Computed values

Mg3PdGa2Al3 (space group P-62m) / DFT-PBEsol / mean atomic volume 17.8 Å3/atom
YAlSi (1 1 0) (space group I4_1md), thickness t = 7.2 Å / HSEsol / N(E) within ~0.2 eV of EF 0.365 states/eV per atom
Hf2AlSi2 (1 0 0) (space group Immm), thickness t = 7.7 Å / DFT-PBEsol / surface formation energy 1.97 J/m²
NbSnPt2S8 (space group C2/m) / optB88-vdW / N(E) within ~0.4 eV of EF 0.236 states/eV per atom
ScTiNi2 (space group P4/mmm) / DFT-PBEsol / E_f -0.44 eV per atom
Hf2Zr3Rh3 (space group Immm) / hybrid DFT (HSE06) (remark: doubtful: it includes the strain energy of another functional's geometry) / E_f -0.67 eV per atom
MgHgSn2As4 (space group I-4), lead replacing tin (PbSn) (site 1 of 2), 1 of 8 replaced / optPBE-vdW / calculated E_gap (HOMO-LUMO) 0.000 eV
TeO3 (space group R-3c), Rh substituting for Te, 1 in 8 / vdW-DF-cx (remark: doubtful: it includes the strain energy of another functional's geometry) / substitutional energy 2.83 eV
Zr5Zn (space group P4/mmm), indium replacing zinc (InZn), 25% In doping / DFT (r2SCAN) / a 3.245 angstrom / unit-cell parameter c 12.63 angstrom / doped-site bond distance d_avg, averaged over the 12 nearest neighbours 3.091 angstrom / relative change in volume per atom 1.609 %
Au6In3Sb2 (space group P21/c), (001) surface, 9.8 Å film / OFR2 (remark: doubtful: the cells may differ in a second way, such as a distortion that only some of them made, so their differences needn't come from the stated change) / work function φ 4.38 eV
Mg2SeTe (space group P4/mmm), antimony replacing tellurium (SbTe), 1 of 8 replaced / hybrid DFT (HSE06) / calculated maximum gap around the Fermi energy 0.994 eV / calculated E_gap (HOMO-LUMO) 0.000 eV
Co2PtPd (space group P4/mmm) / SevenNet-l3i5 (machine-learned potential) / lowest ω_opt(Γ) (< 0 if imaginary) 52.33 cm-1
HfZrN2 (space group P-6m2) / LAK (remark: doubtful: it includes the strain energy of another functional's geometry) / E_f -1.79 eV per atom
Sn2Mg2S3Te (space group P4mm) / PET-OMat-S (machine-learned potential) / mean atomic volume 26.4 Å3/atom
Nb10Si6C (space group P-31m), neutral interstitial niobium (Nb_i), 34 atoms/cell / DFT (r2SCAN) / N(E) within ~0.4 eV of EF 0.457 states/eV per atom
Nb4NiInC2 (space group P-6m2), neutral Nb interstitial, 32-atom cell / DFT (r2SCAN) / N(E) within ~0.4 eV of EF 0.508 states/eV per atom
RbMnP (1 0 1) (space group P4/nmm), thickness t = 14.5 Å / DFT-PBEsol / net magnetization 0.65 Bohr magnetons per atom
Ti3CuGa3 (space group C2/m), neutral titanium vacancy (VTi) (next to 3 Cu, 6 Ga and 4 Ti), vs. pure elements, 42 atoms/cell / DFT (r2SCAN) / energy of formation 2.18 eV
NbS2 (space group R-3m), nanosheet, 2 monolayers / r2SCAN+D3(BJ) / mean nearest-neighbor separation 2.472 angstrom / vertical distance between the top and bottom atoms 9.091 angstrom / average layer-to-layer distance 6.039 angstrom
ζ′-Au5Sn, calcium replacing gold (CaAu) (next to 10 Au and 2 Sn), 1 of 20 replaced / DFT-PBEsol / N(E) within ~0.4 eV of EF 0.301 states/eV per atom
SrY2Ag2Al7 (space group C2/m) / r2SCAN+SOC / N(E) within ~0.4 eV of EF 0.380 states/eV per atom
Ca3Cu7Ga2 (space group C2/m), Ge substituting for Ga, 1 in 6 / DFT (LDA) / N(E) within ~0.4 eV of EF 0.472 states/eV per atom
Lu2SiO5 (space group P2_1/c), gallium replacing silicon (GaSi), 1 of 4 replaced / hybrid DFT (HSE06) / a 9.161 angstrom / b 6.720 angstrom / unit-cell parameter c 6.618 angstrom / doped-site bond distance d_avg, averaged over the 4 nearest neighbours 1.831 angstrom / relative change in volume per atom 1.405 %
CaRhSb2 (1 0 0) (space group P4/nmm), thickness t = 8.6 Å / r2SCAN+rVV10 (remark: doubtful: it includes the strain energy of another functional's geometry) / surface formation energy 0.78 J/m²